Computed values

calcium zirconium trioxide (P3m1, No. 156) (+1% biaxial strain in the (0001) plane) was studied in LDA (remark: without LO-TO splitting), where its highest optical phonon frequency at Γ equals 632 cm-1.